Crystal & Symmetry & System & Functional & Remark & Result \\
\hline
ordered In0.75Ga0.25P & P-43m & europium-for-indium substitution & HSE06 hybrid DFT & - & transition level above valence band (0/-1) 0.68 eV; transition level below conduction band (0/-1) 0.89 eV \\
stannite ZnCu2GeS4 & I-42m & neutral zinc-site vacancy, Zn-rich & r2SCAN meta-GGA & - & formation energy 2.01 eV \\
WTa(110) slab & Cmmm & outermost layer a half layer of W, subsurface Ta & r2SCAN meta-GGA & - & surface energy 3.35 J/m² \\
C & - & silicon interstitial migration, diamond-cubic, q = 0, unpaired electrons: 2 & RPA+ on r²SCAN's orbitals & If the spin changes on the way, to 0 unpaired electrons, the barrier in r2SCAN could be as low as 4.75 eV; If the spin changes on the way, to 0 unpaired electrons, the barrier in HSE06 could be as low as 4.83 eV, or lower if opposite spins part; The program warned of lost_moment & migration barrier (in all three dimensions) 6.91 eV \\
Ir2La3(0001) slab & R-3 & outermost layer a half layer of La, subsurface 3 La & r2SCAN meta-GGA & - & surface energy 0.87 J/m² \\
Ca8SrSb6(11-23) slab & R-3 & outermost layer 3 Ca, subsurface 3 Sb & r²SCAN+rVV10 & - & tensile surface stress averaged over directions 0.7 N/m \\
HfScCuS4 & Imma & hafnium-site vacancy, in the growth that favours it most & r²SCAN with HSE06 band edges & further charges may be stable & formation energy with Fermi level at valence band top (charge +2) 3.35 eV; formation energy with Fermi level at valence band top (charge 0) 3.14 eV; formation energy with Fermi level at valence band top (charge -1) 4.35 eV; formation energy with Fermi level at valence band top (charge -2) 4.41 eV; formation energy with Fermi level at valence band top (charge -3) 5.01 eV; formation energy with Fermi level at valence band top (charge -4) 5.33 eV \\
PtMg3(10-11) slab & P63/mmc & outermost layer Mg, subsurface 2 Mg & r2SCAN meta-GGA & - & outer atoms move out from slab middle (Mg) -0.34 Å \\
Zn5Sr(100) slab & Pnma & outermost layer a half layer of Zn, subsurface Sr & r2SCAN meta-GGA & - & work function 3.06 eV \\
GaSc3O6 & R-3 & oxygen-site vacancy, site 18f at 0.03 0.21 0.4, in the growth that favours it most & r²SCAN with HSE06 band edges & further charges may be stable & formation energy with Fermi level at valence band top (charge +2) -4.17 eV; formation energy with Fermi level at valence band top (charge +1) -0.77 eV; formation energy with Fermi level at valence band top (charge 0) 2.81 eV \\
ScYO2S(100) slab & P4mm & outermost layer a half layer of ScOS, subsurface YO, from the bulk band edges & r2SCAN meta-GGA & - & electron affinity 2.14 eV \\
ZnSrAsF & P4/nmm & oxygen-for-arsenic substitution & HSE06 hybrid DFT & further charges may be stable & transition level above valence band (+1/-1) 1.08 eV; transition level below conduction band (+1/-1) 0.42 eV \\
KSnC2O4F(111) slab & P21/c & outermost layer Sn, subsurface a half layer of O, O, F and K, from the bulk band edges & r²SCAN+rVV10 & - & electron affinity 2.96 eV \\
Bi2NdO4I & P4/mmm & tin-for-bismuth substitution & r²SCAN with HSE06 band edges & 4f levels left out & transition level above valence band (+1/0) 0.98 eV; transition level below conduction band (+1/0) 1.06 eV; transition level above valence band (0/-1) 1.28 eV; transition level below conduction band (0/-1) 0.77 eV \\
Al2CaSr5O8F2 & Fmm2 & aluminum-site vacancy & r²SCAN with HSE06 band edges & - & emission width at 300 K (electron capture at charge -2) 0.71 eV \\
Cd0.629Hg0.371Te & F-43m & random mixed crystal & r²SCAN+rVV10 & - & formation energy -0.38 eV per atom \\